DFT results

Task: estimate the PBE0-D3(BJ)//ωB97X-D3(BJ) result for the process CF3CH2I(g) + e⁻ → CF3CH2(g) + I⁺(g) + 2e⁻ (parent molecule: 1,1,1-trifluoro-2-iodoethane).
Answer: thermochemical threshold energy at 0 K 12.65 eV